Simulation summary

Crystal, Space group, experiment, Functional, Result
neptunium technetium iridium phosphide Np₂TcIr₃P₄, P4̄m2, -, r2SCAN meta-GGA, ⟨q_Bader⟩(Np) 1.60 e; ⟨q_Bader⟩(Tc) 0.12 e; ⟨q_Bader⟩(Ir) -0.71 e; ⟨q_Bader⟩(P) -0.30 e
magnesium manganese sulfide Mg₄MnS₅, C2/m, -, r2SCAN shifted to the HSE06 gap, long-wavelength index of refraction 2.25; high-frequency dielectric constant 5.07; 589 nm refractive index 2.32; optical anisotropy Δn in the long-wavelength limit 0.005; refractive-index anisotropy at 589 nm 0.006; Vd 24
lanthanum tantalate (LaTaO₄), I4₁/a, -, r2SCAN meta-GGA, E above hull 13 meV/atom; E_coh 7.38 eV/atom; mass density 7.51 g cm⁻³; E_form (SOC) -3.506 eV/atom
titanium selenide Ti₅Se₄, I4/m, -, HSE06 hybrid DFT, max abs(m) in Ti atomic spheres 1.01 Bohr magnetons
lead selenide (PbSe), Cm, "PbSe (NaCl-type, Fm-3m): electron mass = 0.048 m_e (density-of-states)", r2SCAN+rVV10, effective mass of electrons 0.31 m₀
Yb2AlGe3, Pnma, -, r2SCAN meta-GGA, ρλ figure of merit along the worst transport axis 50.9 ×10⁻¹⁶ Ω m²
ScHf₂CuAu₂Zn₃, Amm2, -, r2SCAN meta-GGA, DOS(EF) 0.55 per eV per atom
La-Mg-Pd-Zn compound LaMgPdZn₂, Imm2, -, r2SCAN meta-GGA, magnitude of e²qQ/h at the Mg site 3.71 MHz; maximum magnesium nuclear quadrupole resonance (NQR) frequency 1.08 MHz; main component Vzz of the EFG tensor at Pd -10.8 ×10²¹ V/m²; Pd-site field-gradient asymmetry parameter 0.64; magnitude of e²qQ/h at the Pd site 172 MHz; maximum palladium nuclear quadrupole resonance (NQR) frequency 48.3 MHz
radium chromium fluoride RaCrF₆, C2/m, -, r2SCAN+U, hole effective mass along [010] 5.7 m₀; hole effective mass mh* at 12° from [100] 7.8 m₀; hole effective mass mh* at 12° from the (001) normal 13 m₀
Pd-Cu-Zn compound Pd₆Cu₅Zn, Cmmm, -, r2SCAN meta-GGA, real relative permittivity (n² − k²) at 633 nm -8.5; imaginary relative permittivity (2nk) at 633 nm 21
strontium zinc phosphide Sr₂ZnP₂, Ibam, -, r2SCAN+rVV10 shifted to the HSE06 gap, long-wavelength index of refraction 2.82; high-frequency dielectric constant 7.97; 589 nm refractive index 3.27; optical anisotropy Δn in the long-wavelength limit 0.139; refractive-index anisotropy at 589 nm 0.229; photon energy at which the direct absorption coefficient reaches 1 μm⁻¹ 1.82 eV
V-Cr-Mn compound VCr₂Mn, F4̄3m, -, r2SCAN meta-GGA, net magnetization 0.01 μB/atom
scandium magnesium cobalt boride Sc₂MgCo₅B₂, P4/mbm, -, r2SCAN meta-GGA, net magnetization 0.02 μB/atom
NbV3Ru6, P21/m, -, r2SCAN meta-GGA, average volume per atom 13.9 Å³ per atom
MnH₂F₆, C2/c, -, r2SCAN+U+rVV10, net magnetization 0.33 μB/atom
Cr-Rh-Pt compound CrRh₂Pt₈, C2/m, -, r2SCAN meta-GGA, Cr 3d orbital occupancy per atom 4.8; normalized first moment of the occupied Cr 3d projected density of states about EF -2.31 eV; Rh 4d orbital occupancy per atom 8.2; normalized first moment of the occupied Rh 4d projected density of states about EF -2.80 eV; Pt 5d orbital occupancy per atom 8.9; normalized first moment of the occupied Pt 5d projected density of states about EF -3.62 eV